DFT results

ordered Zn₀.₇₅Cd₀.₂₅Cl₂ [R-3m], 2D sheet, 1 layer / rev-vdW-DF2 / IP: 7.96 eV
alpha-gallium germanium telluride, 2D sheet, 1 layer / DFT-LDA / IP: 5.19 eV
RhAl₃(110) surface [P4/mmm], 4.0 Å film / WC / workfunction: 4.28 eV
PdPb₂(101) surface [I4/mcm], 4.5 Å film / DFT (PBEsol) (remark: doubtful) / D(E) averaged from about 0.2 eV below to about 0.2 eV above EF: 0.483 states/eV per atom
HfZrO4 [P21/c], (001) surface, 10.8 Å film / HSE06@PBE / calculated E_gap: 5.31 eV
Ta₂PdS₆ [C2/m], 2D sheet, 1 layer / DFT (PBE) (remark: doubtful: it includes the strain energy of another functional's geometry) / ΔHf: -0.88 eV/atom
NiAl₂(001) surface [Immm], 12.0 Å film / DFT (r2SCAN) (remark: doubtful: it includes the strain energy of another functional's geometry) / E_surf: 1.80 J/m^2
Zn₄Si₃GeN₈ [P1] / DFT (r2SCAN) / Γ-point frequency of the computational cell's topmost phonon branch: 907.3 cm^-1 / excess enthalpy over a mechanical mixture of P21/c ZnGeN₂ and P21/c ZnSiN₂: 3.340 meV atom⁻¹
Hf₂GeSiO₈ [I-4] / DFT (PBE) / CBM effective mass: 1.23 m0
rutile-type tungsten dioxide(001) surface, 9.3 Å film / DFT (PBEsol) / workfunction: 3.39 eV [observed: WO2 (P21/c): work function = 4.95 eV]
Pb₇S₆Se [R-3m] / DFT-LDA / ΔHf: -0.60 eV/atom
ordered In₀.₅Ga₀.₅Se [R3m], substitutional phosphorus impurity at the selenium site (next to 3 In), 1 in 14 / PBE+D3(BJ) / a: 3.908 Å / lattice constant c: 23.82 Å / mean distance between the dopant and its 3 nearest neighbours: 2.497 Å / relative variation of the volume per atom: -1.622 %
w-BN [P63mc], O substituting for N, 1 in 18 / DFT (PBE) / substitutional energy: 3.12 eV
L12 Pd₃Au [Pm-3m] / DFT (r2SCAN) / bulk modulus: 177 GPa
FePtNi₆ [Fm-3m], substitutional cobalt impurity at the iron site, 1 in 4 / DFT (r2SCAN) / D(E) averaged from about 0.4 eV below to about 0.4 eV above EF: 0.799 states/eV per atom / spin polarization around the Fermi energy: -61.08 % / total spin moment ms of the cell: 29.55 Bohr magnetons / max. atomic spin moment ms: 3.251 Bohr magnetons
molybdenum(110) surface, 11.1 Å film / r2SCAN+D3(BJ)-ATM / D(E) averaged from about 0.2 eV below to about 0.2 eV above EF: 0.721 states/eV per atom
ilmenite-type MnNiO₃ / PET-OMat-S (machine-learned potential) (remark: not the ground state) / atomic volume: 9.9 Å³/atom
Pt2Ni2GeSi3 [Pm], Pd substituting for Pt (site 1 of 2), 12.5% Pd / DFT (PBEsol) / a: 5.375 Å / lattice parameter b: 3.475 Å / lattice constant c: 5.845 Å / mean distance between the dopant and its 10 nearest neighbours: 2.634 Å / relative variation of the volume per atom: -0.188 %
InGa2Al2P2As3 [Pm] / DFT (PBEsol) / mean Ga–neighbor distance (4 nearest neighbors): 2.429 Å / mean In–neighbor distance (4 nearest neighbors): 2.558 Å
Sc2Ge2S5, As substituting for S (next to 6 Ge) in a sheet, 20% As / DFT (PBEsol) / workfunction: 6.44 eV
GeSb₄Te₄ [P-3m1], neutral tellurium vacancy (6-fold site), 36-atom cell / DFT (PBE) / average outward relaxation of the first-neighbor shell around the defect: -0.038 Å / max. displacement of host atoms: 0.198 Å
RbNaH₂O₂ [Pm], neutral oxygen vacancy (5-fold site), under +1% of biaxial strain in the (001) plane (on the ordered crystal's own axes), 36-atom cell / DFT (r2SCAN) / calculated largest Eg near the Fermi energy: 3.191 eV / calculated energy gap between occupied and unoccupied states: 3.191 eV
Si3C [P3m1], (11-20) surface, 6.8 Å film / r2SCAN+D4 (remark: doubtful: it includes the strain energy of another functional's geometry) / E_surf: 0.92 J/m^2
SrPb2Al3Ge3H3 [R3] / DFT (r2SCAN) / ρ_calc: 5.662 g cm⁻³ / average nearest-neighbor distance ⟨dNN⟩: 2.110 Å / a: 7.282 Å / lattice constant c: 15.40 Å / mean Sr–neighbor distance (3 nearest neighbors): 2.461 Å / mean Pb–neighbor distance (3 nearest neighbors): 2.601 Å
ordered Ge₀.₃₇₅Si₀.₆₂₅ [P3m1], substitutional arsenic impurity at the germanium site (site 3 of 3), 1 in 12 / SevenNet-0 (machine-learned potential) / substitutional energy: -0.11 eV
alpha-zinc chloride, substitutional silver impurity at the zinc site, 1 in 10 / DFT (PBE) / total spin moment ms of the cell: 1 Bohr magnetons / max. atomic spin moment ms: 0.337 Bohr magnetons
WMoS2Se2 [Cm], sheet, 1 layer / PBE+D3(BJ) (remark: doubtful) / CBM effective mass: 0.54 m0
Mg₂AgCuSb₂ [R3m], substitutional zinc impurity at the copper site, 1 in 4 / DFT (PBE) / D(E) averaged from about 0.4 eV below to about 0.4 eV above EF: 0.191 states/eV per atom
HfZr₂N₃ [C2/m] / MACE-MPA-0 (machine-learned potential) / modulus of rigidity (Hill average): 130.8 GPa / isotropic Young's modulus in the Voigt–Reuss–Hill (VRH) scheme: 335.8 GPa / polycrystalline Poisson's ratio ν (Hill average): 0.284 / vL (polycrystal): 6.841 km/s / polycrystalline shear wave velocity: 3.758 km/s / ΘD (elastic): 544.1 K
Ta₂NbC₃ [P-3m1] / DFT (PBEsol) (remark: doubtful: it includes the strain energy of another functional's geometry) / ΔHf: -0.66 eV/atom
Bi4Sb2Te9, sheet / hybrid DFT (HSE06) / CBM depth below vacuum: 4.23 eV
Ga2NAs [P3m1], (11-20) surface, 3.6 Å film / r2SCAN+rVV10 / calculated E_gap: 2.34 eV